Calculated properties

* diffusion of the pair of substitutional C and a vacancy on Si sites along the (114)[1-10] symmetric tilt grain boundary in C11b WSi2: GGA-PBEsol (remark: not checked against measurements) defect segregation energy with respect to bulk WSi$_2$ (negative = bound) -3.19 eV